At the PBE+D3(BJ) level, an isolated sheet of hexagonal NbS2 in No. 194 (layer count 1) shows an E_form of -1.1 eV/atom.
According to r²SCAN, monoclinic In2SbGa6Al3P12 in No. 5 has an E_form of -0.4 eV/atom.
According to PET-OMat-S (machine-learned potential), AgGaNBr in R3m has an E_form of -0.2 eV/atom.
According to PET-MAD-S 1.6 (machine-learned potential), orthorhombic Al12P10SbAs in No. 38 has an E_form of -0.7 eV/atom.
At the PET-OMat-S (machine-learned potential) level, hexagonal MgMn6Sn6 in No. 191 shows an E_form of 0.0 eV/atom.
According to PBE+D3, L21 LuCu2In (remark: doubtful: it includes the strain energy of another functional's geometry) has an E_form of -0.3 eV/atom.
At the r²SCAN level, tetragonal Ga3P2As in No. 119 (remark: doubtful: it includes the strain energy of another functional's geometry) shows an E_form of -0.5 eV/atom.
At the SevenNet-l3i5 (machine-learned potential) level, an isolated sheet of monoclinic TaMoSe4 in No. 8 (layer count 1) (remark: doubtful: it includes the strain energy of another functional's geometry) shows an E_form of -0.8 eV/atom.